Computed values

[r2SCAN+rVV10] Cs2PdCl4 in P4/mmm: EFG Vzz (Cs) = 4.77 ×10²¹ V/m², EFG asymmetry (Cs) = 0.71, size of the Cs NMR quadrupolar coupling CQ = 0.396 MHz, highest ν_NQR(Cs) = 0.080 MHz, EFG Vzz (Cl) = 18.0 ×10²¹ V/m², EFG asymmetry (Cl) = 0.18
[r²SCAN] α-Tb2S3: average electron effective mass = 0.46 m_e
[HSE06] rutile HfO2: calculated direct gap Eg^dir = 5.63 eV, calculated SOC-corrected band gap = 5.63 eV, calculated smallest direct gap including spin–orbit coupling (SOC) = 5.63 eV [experimental value: HfO2 (monoclinic, P21/c): band gap 5.7 eV; HfO2 (phase not stated): smallest direct gap 5.9 eV]
[r2SCAN+rVV10 shifted to the HSE06 gap] C11H8IN3O2 in P-1: direct optical absorption onset E_onset at 1 μm⁻¹ = 3.47 eV, calculated absorption edge offset above Eg = 0.02 eV, direct optical absorption onset E_onset at 10 μm⁻¹ = 3.63 eV, α_dir(589 nm) = 0.00 per μm, theoretical maximum power conversion efficiency of a 0.5 μm thick solar cell from direct absorption = 1.2 %
[r²SCAN] La2RuCu3Ga4 in P-4m2: mean atoms-in-molecules (AIM) charge on La = 1.53 e, mean atoms-in-molecules (AIM) charge on Ru = -0.77 e, mean atoms-in-molecules (AIM) charge on Cu = -0.53 e, mean atoms-in-molecules (AIM) charge on Ga = -0.18 e
[r²SCAN] La2Pt4AgSb3 in P-4m2: ħω_p (intraband, unscreened) = 3.59 eV, lowest bare plasma energy over all polarisations = 2.21 eV, lowest plasmon energy = 12.24 eV, opaque-surface solar absorptance α_sol = 49 %, VLT (10 nm film) = 29 %, width of the photon-energy range with hyperbolic dispersion = 0.00 eV
[r2SCAN+rVV10] C10H2F4 in P21/c: average electron effective mass = 4.10 m_e
[r2SCAN+U] Cs2UCl2F4 in C2/m: magnetization M = 0.22 Bohr magnetons per atom